First-principles data

Compound, Space group, System, Theory, Result
Zr3HfO8, P-4m2, +0.75% biaxial strain in the (001) plane, MACE-MPA-0 (machine-learned potential), E(ε) − E(0) 2.089 meV per atom; half-trace of the in-plane stress tensor (compression negative) 3.803 GPa
triniobium octabromide, "R-3m, rhombohedral", "biaxial ε∥ = +1%, (0001) plane", DFT-LDA, E(ε) − E(0) 1.794 meV per atom; half-trace of the in-plane stress tensor (compression negative) 1.277 GPa
MgSn2O3, -, "isolated sheet, +4% uniaxial strain along the shortest lattice vector, other dimensions fixed", PET-OMAD-S (machine-learned potential), "E(ε) − E(0) 13.48 meV per atom; in-plane uniaxial stress (+ tensile, − compressive) 2.869 N/m"
Ge5Si3, "P3m1, trigonal", uniaxial strain ∥ [11-20]: -1%, DFT (PBE), E(ε) − E(0) 0.992 meV per atom; uniaxial normal stress (compression negative) -1.393 GPa